Computed values

## AlB2-type ZrB2(11-20) slab
r²SCAN results
work function: 4.02 eV
observed: ZrB2 (P6/mmm): work function 3.67 eV (extrapolated to 0 K; increases linearly with temperature, thermionic emission)

## hexagonal Ti2Mn3Ge(10-10) slab (space group P63/mmc)
r²SCAN results
work function: 4.41 eV

## tetragonal YAgBi2(001) slab (space group P4/nmm)
r²SCAN results
work function: 4.41 eV

## tetragonal ScNb2Al4(103) slab (space group I4/mmm)
r²SCAN results
work function: 3.79 eV

## orthorhombic ErPt2Si(101) slab (space group Pnma)
r²SCAN results
work function: 3.22 eV

## orthorhombic AgSn2Te3(103) slab (space group Immm)
r2SCAN+rVV10 results
work function: 4.72 eV

## Pt3Bi4Te2 (space group C2/m), (001) surface
r2SCAN+D4 results
work function: 4.15 eV

## tetragonal Ni5Pd4(301) slab (space group I4/mmm)
r²SCAN results
work function: 4.73 eV

## orthorhombic MnCoAl5(010) slab (space group Cmcm)
r²SCAN results
work function: 4.16 eV

## tetragonal CaCr4C4(100) slab (space group I4/m)
r2SCAN+rVV10 results
work function: 2.73 eV

## rhombohedral Ti3Ni4Ga2(11-20) slab (space group R-3m), no spin
r²SCAN results
work function: 4.24 eV

## cubic SrMnO3(211) slab
r²SCAN results
work function: 4.78 eV

## tetragonal V2Ru(114) slab (space group I4/mmm)
r²SCAN results
work function: 4.00 eV

## hexagonal YRh2(10-10) slab (space group P63/mmc)
r2SCAN+rVV10 results
work function: 3.32 eV

## tetragonal BaRh2Sn2(001) slab (space group I4/mmm)
PBEsol results
work function: 1.88 eV

## Ti2TaSi2 (space group P4/mbm), (111) surface
r²SCAN results
work function: 4.32 eV

## Ca2Rh3Si5 (space group C2/c), (31-1) surface
r²SCAN results
work function: 3.89 eV

## tetragonal YPd5P(113) slab (space group P4/mmm)
r²SCAN results
work function: 4.44 eV

## Zr4N (space group Cmce), (221) surface
PBEsol results
work function: 3.79 eV

## LaSnBi (space group Cmcm), (131) surface
r2SCAN+rVV10 results
work function: 3.77 eV

## hexagonal Ti3V2Si3(11-22) slab (space group P63/mcm)
r²SCAN results
work function: 4.11 eV

## C40 TaGe2(10-10) slab
PBEsol results
work function: 4.23 eV

## Fe7Co4Ga (space group C2/m), (40-1) surface
r²SCAN results
work function: 4.76 eV

## Cu3AlS4 (space group I-42m), (102) surface
r²SCAN results
work function: 5.87 eV